| Formula | Symmetry | Method | m_e* [mₑ] |
|---|---|---|---|
| Cs2(O2)F6 | P1 | r²SCAN | 6.30 |
| La₂NiIrO₆ | P2₁/c, monoclinic | r2SCAN+U | 2.80 |
| La₂YAuTe₅ | Cmc2₁, orthorhombic | r2SCAN+rVV10 | 0.48 |
| CsUH2Cl8 | P-1 | r2SCAN+rVV10 | 13.00 |
| CsKPdF6 | P3m1 | r²SCAN | 8.70 |
| ErFeO₃ | Pnma, orthorhombic | r2SCAN+U | 3.80 |
| Hg₂In₂PaI₆ | C2/m, monoclinic | r2SCAN+rVV10 | 19.00 |
| CsSnPS₄ | Pnma, orthorhombic | r2SCAN+rVV10 | 0.86 |
| Ba2Zn2As2O | C2/m | r²SCAN | 0.32 |
| BaTi₈O₁₆ | I4̄, tetragonal | r2SCAN+U | 4.50 |
| Na₂CaNiF₆ | P2₁/c, monoclinic | r2SCAN+U | 28.00 |
| LaCuSnSe₃ | P2₁/m, monoclinic | r2SCAN+rVV10 | 0.81 |